Computed values

DFT-PBEsol run on LuAl2GaN4 in Pmm2 (remark: without LO-TO splitting) finished: ω_max(Γ) = 695 cm⁻¹
DFT-r2SCAN run on Ti2PdFeZn2In2 in P-4m2 (remark: doubtful) finished: magnetic moment = 0.1 μB per atom